Calculations on F on the O site (3-fold site) in Rb2H2SeO2Cl4 (No. 36) (substitution level 1/8) with HSE06 (remark: doubtful: it includes the strain energy of another functional's geometry) yield a substitution energy of -0.10 eV.